Computed values

| Compound | Theory | Remark | Shortest Sn–Sn interatomic distance [Å] |
|---|---|---|---|
| beta-Sn [11̄0](332) STGB | r2SCAN meta-GGA | r2SCAN puts another bulk phase lower | 2.92 |